Calculated properties

r2SCAN gives Y₂FeCoAl₄ in Amm2, #38 a field gradient Vzz (Fe) of -2.36 ×10²¹ V/m², a field gradient's asymmetry (Fe) of 0.15, a field gradient Vzz (Co) of -1.64 ×10²¹ V/m², a field gradient's asymmetry (Co) of 0.84, a quadrupole coupling size (Co) of 16.6 MHz and a highest NQR line (Co) of 3.29 MHz.